Crystal; Symmetry; System; Theory; Result; expt.
orthorhombic Ti₅C₂N₃; #71; -; GGA-PBEsol; calculated band gap 0.00 eV; -
tetragonal LiLa₂AgO₂S₂; #115; -; HSE06; calculated minimum direct energy gap 3.373 eV; -
W3VS2Se4Te2; P3m1; -; r2SCAN+D3(BJ); maximum atom-resolved spin moment 1.077 μ_B; -
monoclinic BaSrAu₂Sn; #8; -; PET-MAD-S 1.6 (machine-learned potential); atomic volume 28.9 Å^3/atom; -
orthorhombic NiAuIn; #74; +0.8% [010] uniaxial strain; r²SCAN; atomic volume 18.4 Å^3/atom; -
rhombohedral Au₂SnSb₂; #166; -; LDA; electronic density of states near the Fermi level (within about 0.2 eV) 0.476 states/eV per atom; -
zinc-blende strontium oxide; #216; -; optB88-vdW; "shear modulus (VRH average) 11.98 GPa; polycrystalline Young's modulus (Hill) 33.92 GPa; energy relative to the rock-salt phase 247.6 meV atom⁻¹; vt (polycrystal) 1.746 km s⁻¹; Debye temperature from elastic constants 210.8 K"; "SrO (Fm-3m): transverse speed of sound 3.49 km/s (240 K, Hill average of single-crystal elastic constants); SrO (cubic, Fm-3m): Young's modulus 143 GPa (polycrystal, 293 K, isotropic average from single-crystal data); SrO (rock salt, Fm-3m): shear modulus 58.69 GPa (single crystal, 298 K, Hill average from single-crystal constants, ultrasonic pulse), Debye temperature 438.5 K (296 K, from elastic constants, Hill average of single-crystal elastic constants, ultrasonic pulse)"
orthorhombic Pt₅Zn₃; #65; +2% uniaxial deformation along [001], cell otherwise fixed; r²SCAN; "electronic density of states near the Fermi level (within about 0.2 eV) 0.503 states/eV per atom; E(ε) − E(0) 4.751 meV atom⁻¹; longitudinal stress in uniaxial tension (+) or compression (−) 5.210 GPa"; -